First-principles data

SnSe2 (R-3m) by G0W0 from r2SCAN (with r2SCAN's spin-orbit coupling added) → calculated smallest direct gap from G0W0 with spin-orbit coupling 1.64 eV, calculated difference between the direct and fundamental band gaps (G0W0+SOC) 0.37 eV
Sr3WO6 (P21/c), (010) surface plane by r²SCAN (remark: perhaps lowered by a distortion) → surface energy per unit area 0.98 J m-2